* amorphous mixed oxide of indium, gallium and zinc in the atomic proportions 2:1:1, O atom (bonded to 1 In, 1 Ga and 1 Zn; 2.83 Å from the defect) at an O vacancy holding one H (charge -1; as H on metal; the missing O was bonded to 1 In, 1 Ga and 1 Zn; nearest metals Zn at 1.5 Å, Ga at 1.8 Å, In at 2.0 Å, Ga at 2.7 Å and Zn at 3.5 Å): DFT (r2SCAN) (remark: such values missed their lab check; a learned potential made the glass; the structure isn't a minimum in HSE06; it may ionize in a larger cell; metals trap two of the electrons, and in HSE06 such forms are almost never as stable as charge +1) ¹⁷O NMR quadrupolar coupling parameter C_Q 4.28 MHz, EFG asymmetry parameter η 0.15
* amorphous mixed oxide of indium, gallium and zinc in the atomic proportions 1:4:1, Zn atom (neighbours O at 1.94, 2.02, 2.03 and 2.04 Å; nearest metal In at 3.03 Å; 2.08 Å from the defect) at an O vacancy holding one H (charge 0; as H on metal; the missing O was bonded to 2 Ga and 1 Zn; nearest metals Ga at 1.8 Å, Ga at 1.9 Å, Zn at 2.1 Å, Zn at 3.5 Å and In at 3.7 Å): HSE06 on r²SCAN geometries (remark: not checked against measurements; a learned potential made the glass; it may ionize in a larger cell; the isotropic part lacks core polarization; this form is never the stable one in HSE06) zinc-67 isotropic hyperfine constant 33.3 MHz, ⁶⁷Zn hyperfine tensor eigenvalue closest to zero 29.8 MHz, principal ⁶⁷Zn hyperfine coupling constant of intermediate magnitude 30.6 MHz, principal ⁶⁷Zn hyperfine coupling constant of largest magnitude 39.4 MHz
* Ga-Zn-O in the amorphous phase (Ga:Zn at. ratio 1:5), Zn atom (bonded to 4 O at 1.95 to 2.09 Å) (the higher in coupling of 2 such), defect-free, quenched sample 6: r²SCAN with semicore states (remark: such values missed their lab check; a learned potential made the glass) C_Q(⁶⁷Zn) 42.4 MHz
* an O vacancy with added F near the interface of amorphous Al2O3 on β-Ga2O3(-201), 3.3 Å into the β-Ga2O3 from interface 1: HISS (remark: one site in one model; shallow levels aren't counted) stable charge across the gap of β-Ga2O3 1 e
* gaseous SiOI2, name: diiodooxosilicon: binary-encounter-Bethe (BEB) theory on G0W0 levels//ωB97X-D3(BJ) (remark: not checked against measurements) electron-impact ionisation rate coefficient for Maxwellian electrons at kT = 2 eV 4.5e-16 m³/s, electron-impact ionisation rate coefficient for Maxwellian electrons at kT = 3 eV 3.8e-15 m³/s, electron-impact ionisation rate coefficient for Maxwellian electrons at kT = 5 eV 2.4e-14 m³/s, electron-impact ionisation rate coefficient for Maxwellian electrons at kT = 10 eV 1.1e-13 m³/s
* palladium at the coincidence-lattice interface of molybdenum (110) with the oxygen-terminated (0001) face of α-quartz SiO2, substituting on the most compressed Mo site, one solute atom per 1.19 nm², matched at 17:6 surface cells, rotated by 4.7°, SiO2 strained by -0.9% and -4.3%: DFT (r2SCAN) (remark: not checked against measurements; an idealized interface, with no sites tried inside the SiO2; the partner has distorted) segregation energy relative to a substitutional site in bulk Mo (negative = favorable segregation) -0.71 eV
* gaseous Nb(CH3O)4F: ωB97X-D3(BJ) permanent electric dipole moment (μ) 0.44 D
* α-As2Se3, Nb(As) defect, on the 4e site with 3 Se neighbours at a mean 2.43 Å: r²SCAN+rVV10 niobium Bader net charge at a total defect charge of +2 1.67 e, niobium Bader net charge at a total defect charge of +1 1.56 e, niobium Bader net charge at a total defect charge of 0 1.42 e, niobium Bader net charge at a total defect charge of -1 1.61 e, niobium Bader net charge at a total defect charge of -2 1.63 e
* gas-phase addition reaction of MoOCl3 with N2H4 giving Mo(NH2NH)(OH)Cl3: transition-state theory with Eckart tunneling on PBE0-D3(BJ)//ωB97X-D3(BJ) (remark: not checked against measurements; may be far slower at low pressure; the pair may be trapped as a complex) log10(k∞/cm³ molecule⁻¹ s⁻¹) at 100 °C -19.5, log10(k∞/cm³ molecule⁻¹ s⁻¹) at 200 °C -18.8, log10(k∞/cm³ molecule⁻¹ s⁻¹) at 300 °C -18.2, log10(k∞/cm³ molecule⁻¹ s⁻¹) at 400 °C -17.8
* amorphous mixed oxide of indium, gallium and zinc in the atomic proportions 2:1:3, In atom (bonded to 6 O; 3.45 Å from the defect) at an O vacancy holding one H (charge +1; as H on metal; the missing O was bonded to 3 In and 1 Zn; nearest metals In at 2.0 Å, Zn at 2.3 Å, In at 2.4 Å, In at 2.5 Å and Zn at 2.8 Å): DFT (r2SCAN) (remark: not checked against measurements; a learned potential made the glass; without the cell's charged background, about 0.2 eV higher per unit of positive charge; with the core hole its sign may differ) initial-state ΔBE(In 1s) vs. the In mean in the defect-free film 0.08 eV, initial-state In 1s core-level binding energy shift relative to the same atom in the defect-free structure -0.03 eV
* Au (space group Fm-3m), in shear on (111) along [1-10], other stresses relaxed: DFT (r2SCAN) stored elastic energy under 9.4% shear deformation 4.6 meV per atom, stored elastic energy under 10.5% shear deformation 5.3 meV per atom, stored elastic energy under 14% shear deformation 7.4 meV per atom
* Zr_1 on Ti(0001): transition-state theory on r²SCAN+rVV10 with PBEsol's prefactor (remark: this method missed its lab check on barriers) site-to-site jump frequency per path along the easiest direction at 25 °C 3.3e+09 s⁻¹, site-to-site jump frequency per path along the easiest direction at 100 °C 9.7e+09 s⁻¹, site-to-site jump frequency per path along the easiest direction at 250 °C 3.3e+10 s⁻¹
* a-Ga2O3, O atom (bonded to 3 Ga; 2.84 Å from the defect) at an O vacancy holding one H (charge +1; as H on metal; the missing O was bonded to 3 Ga; nearest metals Ga at 1.9 Å, Ga at 2.2 Å, Ga at 2.2 Å, Ga at 3.2 Å and Ga at 3.4 Å): DFT (r2SCAN) (remark: such values missed their lab check; a learned potential made the glass; the sign means little, as η is near 1) ¹⁷O NMR quadrupolar coupling parameter C_Q 4.70 MHz, EFG asymmetry parameter η 0.90
* thermal atomic layer deposition of Mo on Mo(111) using Mo((CH3)3CN)2(N(CH3)2)2 followed by HCOOH, doses: 10 Pa for 2 s then 100 Pa for 10 s, with 5 s purges: a mean-field microkinetic model on RPBE//rev-vdW-DF2 (worse than guessing on published processes) (remark: this model missed its lab check; the model has no sink for the precursor's carbon, so any that stays limits growth; saturation is unsure, as dense layers rebuild the surface; no growth of Mo; that may be false, as this functional puts deposition too far uphill) net number of Mo atoms deposited per unit area per cycle at 100 °C 0.00 atoms/nm², net number of Mo atoms deposited per unit area per cycle at 400 °C 0.00 atoms/nm²
* GeS2 (amorphous), one N2 molecule, at one cell's bottleneck, in a ring of 9 Ge and 9 S atoms, centred 2.42 Å from the nearest atom of the undisturbed glass, closest contact N to S 3.11 Å: r²SCAN+rVV10 (remark: a learned potential made the glass; the energy may include a settling of the glass) jump distance 8.1 Å, greatest start-to-end displacement of an atom of the glass matrix in the activated hop 0.2 Å, activation energy for that single hop out of the shallower well (coarser computational settings) 0.47 eV, activation energy for that single hop out of the deeper well (coarser computational settings) 0.56 eV
* amorphous mixed oxide of indium, gallium and zinc in the atomic proportions 3:2:1, In atom (bonded to 5 O; to 6 O without the defect; 2.58 Å from the defect) at an O vacancy with two H 2.1 and 4.1 Å away (charge +2; as one H on metal and a hydroxyl; the missing O was bonded to 1 In and 2 Ga; the metals nearest to the vacant site are Ga at 2.4 Å, In at 2.5 Å, Ga at 2.6 Å, In at 3.2 Å and In at 3.3 Å): DFT (r2SCAN) (remark: not checked against measurements; a learned potential made the glass; without the cell's charged background, about 0.2 eV higher per unit of positive charge; with the core hole its sign may differ) initial-state ΔBE(In 1s) vs. the In mean in the defect-free film 0.43 eV, initial-state In 1s core-level binding energy shift relative to the same atom in the defect-free structure 0.10 eV
* dissociation of adsorbed Al(N(CH3)2)2(Cp) into Al(N(CH3)2)2 and Cp, both adsorbed, on Al-terminated Ni2Al3(10-11): optB88-vdW//rev-vdW-DF2 (remark: the same calculation in rev-vdW-DF2 missed its lab check) ETS relative to the gas-phase reactant -2.78 eV
* Hf_Ta in a-Ta39Al14N47, mean over sites: RPBE on r²SCAN geometries (remark: not checked against measurements; a learned potential made the glass; sites were chosen for an easy hop of the host's atom) energy gained on bringing a Ta vacancy from far away to a neighbouring site 0.12 eV, ΔE‡ for the hop into a neighboring Ta vacancy 1.05 eV, vacancy-mechanism activation energy referenced to Ta self-diffusion, ΔEm − Eb with Eb positive for attraction -0.51 eV
* amorphous HfO2 on amorphous InGaZn4O7, O atom (bonded to 3 Hf at 2.05 to 2.43 Å; 4.3 Å into the amorphous HfO2 from the interface) in a stack: r²SCAN ΔSCF on HSE06 geometries (remark: atoms' shifts narrowly missed their lab check; one small model of the interface) ΔEB(O 1s) referenced to the average line position inside the a-HfO2 layer -0.32 eV
* zinc-blende GaP (space group F-43m), Bi on P's site, in the growth that favours it most, with chemical potentials relative to the elements of -0.05 eV for Bi and -1.05 eV for P: r²SCAN with HSE06 band edges (remark: the defect may not keep this charge in a larger cell; not checked against measurements) defect formation energy ΔHD,q (q = +2, EF = EV) 1.26 eV
* NH2/NH-terminated β-Si3N4(0001) (6.0 NH2 nm⁻², 6.0 NH nm⁻²), band of the wag of NH2 bonded to Hf and Si (the 3rd highest in wavenumber of 3 such; one mode per cell) at the reacting site before the step N-HfCl3* + N2H4 → N-HfCl2(NHNH2)* + HCl (earlier: HfCl4 binds at N-H and loses Cl as HCl), 1.5 nm² cell: r²SCAN+rVV10 (remark: such values missed their lab check in r2SCAN+rVV10; less sure, as it couples to atoms that were held) harmonic vibrational frequency 741 cm⁻¹, ν̃_harm with H replaced by ²H 568 cm⁻¹
* excess Ru atom in non-crystalline GeSe, charge 0, mean over cells: DFT (r2SCAN) (remark: a learned potential made the glass) Bader charge of Ru at the start of migration -0.06 e, total magnetic moment in the initial state of migration 0.0 Bohr magnetons, nearest-neighbour distance of Ru in the initial state of migration 2.40 Å, deformation energy of the glass, initial site of the hop 1.87 eV
* Si(100)(2×1) with two I atoms per dimer (one on each Si), etch step (*Si)2(*SiI)SiI + NH3(g) → (*Si)2(*SiI)Si(NH2) + HI(g) (NH3 replacing I), 1.18 nm² cell: transition-state theory on HSE06-D3(BJ)//r²SCAN+rVV10 (remark: r2SCAN+rVV10 missed its lab check on barriers; a higher saddle may lie on the way; includes the strain of a crowded layer) base-10 logarithm of the reaction rate in s⁻¹ per unoccupied site, starting from the gaseous reactant at 1 Torr and 25 °C -9.1, base-10 logarithm of the reaction rate in s⁻¹ per unoccupied site, starting from the gaseous reactant at 1 Torr and 250 °C -4.5, base-10 logarithm of the reaction rate in s⁻¹ per unoccupied site, starting from the gaseous reactant at 1 Torr and 600 °C -2.0, common logarithm of the rate coefficient in s⁻¹ for crossing the barrier from the adsorbed state at 25 °C -3.3, common logarithm of the rate coefficient in s⁻¹ for crossing the barrier from the adsorbed state at 250 °C 2.0
* an O vacancy holding one H in amorphous Sn-Zn oxide (Sn:Zn = 1:2): HSE06 (relaxed in HSE06) (remark: a learned potential made the glass; not checked against measurements) standard deviation over sites of the reaction energy per H for filling the vacancy from H2 gas, charge state 0 empty and +1 filled, Fermi level at the CBM 0.27 eV, standard deviation over sites of the reaction energy per H for filling the vacancy from H2 gas, charge state +2 empty and +1 filled, Fermi level at the CBM 0.43 eV